First-principles data

[r2SCAN meta-GGA] TiSi2 [Fddd, No. 70], isolated [100] wire in vacuum, 0.75 nm in diameter,, axes chosen so that a < b < c, 15-atom Ti5Si10 repeat unit (remark: this method missed its lab check on elements' work functions; partly reconstructed from the ideal cut): electron work function = 4.41 eV
[r²SCAN+rVV10] bare Mo(110), inhibitor layer of ethanol (bound by EtOH → C2H5O* + ½ H2), 1.54 nm² cell, 0.7 molecules per nm²: E_vac − EF = 4.31 eV
[RPBE on rescaled r²SCAN geometries] NiAl [Pm-3m, No. 221], self-supporting film (orientation (110), thickness 0.81 nm), 4 ML thick (remark: this method missed its lab check on elements' work functions): electron work function = 4.62 eV
[RPBE//r²SCAN+rVV10] Ru(0001), with a quarter layer of O in hcp hollows (2×2), after adsorbing 11.9 F per nm², 1.01 nm² cell (remark: a rebuilt layer, which a real surface needn't reach; r2SCAN+rVV10 missed its lab check on level shifts): φ = 7.38 eV, Φ(modified) − Φ(unmodified) = 2.38 eV
[PBEsol on rescaled r²SCAN geometries] TiN [Fm-3m, No. 225], isolated [100] wire in vacuum, 0.48 nm in diameter,, modeled as a periodic Ti4N4 cell of 8 atoms (remark: this method missed its lab check on elements' work functions): electron work function = 2.73 eV
[rev-vdW-DF2] an adlayer of SiF on Rh(211), 1.07 nm² cell (remark: the surface itself rearranges): Φ at 12.2 adsorbates per nm² = 6.56 eV, q_Bader per adsorbate (average, 12.2 nm⁻²) = 0.68 e
[r²SCAN+rVV10] bare copper(111), full inhibitor layer of bis(dimethylamino)dimethylsilane (bound by SiMe2(NMe2)2 → SiC6H17N2* + ½ H2), 1.48 nm² supercell, coverage of 2.0 molecules/nm² (remark: the full layer is unfavourable at 200 °C and 100 Pa; this layer may not form): E_vac − EF = 2.94 eV
[rev-vdW-DF2] layer of surface-bound NH3 on (010)-oriented NiSi with nickel–silicon termination (unit cell with b < a < c), in-plane cell area 1.16 nm²: Φ at 0.9 adsorbates per nm² = 4.22 eV, q_Bader per adsorbate (average, 0.9 nm⁻²) = -0.03 e, Φ at 3.5 adsorbates per nm² = 2.64 eV, q_Bader per adsorbate (average, 3.5 nm⁻²) = -0.11 e, Φ at 5.2 adsorbates per nm² = 2.33 eV, q_Bader per adsorbate (average, 5.2 nm⁻²) = -0.11 e
[RPBE on rescaled r²SCAN geometries] Al [Fm-3m, No. 225], isolated [100] wire in vacuum, 2.11 nm in diameter,, 88 atoms per unit cell (remark: this method missed its lab check on elements' work functions): electron work function = 4.15 eV
[RPBE on rescaled r²SCAN geometries] Ir [Fm-3m, No. 225], self-supporting film (orientation (111), thickness 0.67 nm), thickness: 3 atomic layers, adsorbate: N (ordered, top side only), coverage: 7.8 atoms/nm² (remark: this method missed its lab check on elements' work functions): average work function of the top and bottom surfaces = 5.68 eV
[r²SCAN+rVV10] Hf(0001) substrate with a pseudomorphic Zr coating, 1-ML overlayer (remark: the slab's magnetism may be an artefact): E_vac − EF = 4.13 eV, d_min(first layer–Hf_sub) = 3.06 angstrom, absolute Hirshfeld spin moment per atom of the top layer = 0.98 Bohr magnetons, surface-layer d-band centre with respect to the Fermi level = 1.47 eV
[rev-vdW-DF2] layer of NH3 adsorbed on the scandium/silicon-terminated (010) facet of ScSi (indexed with c < a < b), in-plane cell area 1.16 nm² (remark: at best metastable in rev-vdW-DF2; the program warned about an electronic state): Φ at 8.6 adsorbates per nm² = 2.51 eV, q_Bader per adsorbate (average, 8.6 nm⁻²) = -0.17 e
[rev-vdW-DF2] an adlayer of CN on Mo/Si-terminated tetragonal MoSi2(110), 1.25 nm² cell (remark: at best metastable in rev-vdW-DF2; a forced packing, past saturation): Φ at 16.8 adsorbates per nm² = 9.64 eV, q_Bader per adsorbate (average, 16.8 nm⁻²) = -0.53 e
[rev-vdW-DF2] Cl-covered IrAl(110) surface with Al/Ir termination (atomic Cl adlayer), in-plane cell area 1.02 nm²: Φ at 5.9 adsorbates per nm² = 5.52 eV, q_Bader per adsorbate (average, 5.9 nm⁻²) = -0.63 e, Φ at 6.8 adsorbates per nm² = 5.52 eV, q_Bader per adsorbate (average, 6.8 nm⁻²) = -0.64 e, Φ at 7.8 adsorbates per nm² = 5.58 eV, q_Bader per adsorbate (average, 7.8 nm⁻²) = -0.65 e
[RPBE//r²SCAN+rVV10] initially bare Ni(100), after adsorbing 8.3 N per nm², 0.96 nm² cell (remark: its electronic state is in doubt; r2SCAN+rVV10 missed its lab check on level shifts): φ = 5.02 eV, Φ(modified) − Φ(unmodified) = 0.24 eV
[rev-vdW-DF2] I adlayer on the Pt(111) surface, in-plane cell area 1.29 nm²: Φ at 5.4 adsorbates per nm² = 4.80 eV, q_Bader per adsorbate (average, 5.4 nm⁻²) = 0.04 e, Φ at 6.2 adsorbates per nm² = 4.89 eV, q_Bader per adsorbate (average, 6.2 nm⁻²) = 0.03 e, Φ at 7.0 adsorbates per nm² = 5.02 eV, q_Bader per adsorbate (average, 7.0 nm⁻²) = 0.03 e
[r2SCAN meta-GGA] NbAs [I41md, No. 109], self-supporting film (orientation (112), thickness 0.45 nm), Nb-terminated upper face, dissimilar lower face, 4 atomic layers (remark: this method missed its lab check on elements' work functions; counted from a Fermi level inside its gap): average work function of the top and bottom surfaces = 4.60 eV